First-principles data

Pt(001)/SrHfO3(001) (orthorhombic perovskite type) interface by r²SCAN+rVV10 → spacing 1.95 Å
Cu3Au(111)/C(001) (diamond structure) interface by r²SCAN+rVV10 → spacing 1.88 Å